Calculated properties

Within r²SCAN, a Na interstitial in gamma-Ca2O4Si is found to have a volume that one added Na atom takes up of 9.3 Å³ and a change of the cell's net moment with one Na atom added of 0.00 μB.

A Na interstitial in zinc-blende Ge0.5Si0.5 [F-43m] was studied in r²SCAN, where its volume that one added Na atom takes up equals 13.6 Å³ and its change of the cell's net moment with one Na atom added equals 0.00 μB.

Within r²SCAN, a Na interstitial in gadolinium aluminum oxide Gd3AlO6 [Cmc2_1] is found to have a volume that one added Na atom takes up of 12.8 Å³ and a change of the cell's net moment with one Na atom added of -0.72 μB.